At the r²SCAN level, AlB2-type niobium diboride (at a temperature of 600 K) shows a cubic anharmonic force as a percentage of the harmonic force at classical thermal displacements of 19, a percentage of the inverse lifetime of heat-carrying phonons due to four-phonon collisions of 14 and a 100 × κ$_{C}$/(κ$_{P}$ + κ$_{C}$) of 1. According to r²SCAN, CsCl-type MgPd [Pm$\bar{3}$m] has an absolute Raman efficiency of the dominant peak of 0 ×10⁻⁹ per cm per sr and a summed Raman efficiency ΣS_i (all peaks) of 0 ×10⁻⁹ per cm per sr.